Computed values

Formula; System; Method; Remark; Result
a-SiO₂ with 4.1 OH/nm²; etch step (*O)2Si(OH)2 + HF(g) → (*O)SiF(OH)2 + *OH (HF breaking the Si-O back bond), at a site where one Si atom starts bonded to O at 1.60, O at 1.63, O at 1.64, O at 1.64 Å, 1.45 nm² cell; rev-vdW-DF2//r2SCAN+rVV10; "not checked against measurements; one patch of a glass that a learned potential made; one site of one small amorphous model; the surface is metastable, as it has a lower form"; adsorption energy before reaction (negative if bound) -0.58 eV
Si(100)-(2×1):Cl with one Cl on each dimer atom; "etch step (*Si)SiCl3 + Cl(g) → *Si• + SiCl4(g) (Cl• breaking the last Si-Si back bond; once the site has reacted with 2 Cl2; Ge in place of one of the site's Si neighbours), 1.18 nm² cell"; r2SCAN+rVV10; "not checked against measurements; includes the strain of a crowded layer; without the halogen atom's spin-orbit coupling"; "adsorption energy before reaction (negative if bound) -0.35 eV; reaction energy (from the separated reactants to the separated products) -4.45 eV; reaction energy (from the separated reactants to the adsorbed products, before desorption) -4.77 eV"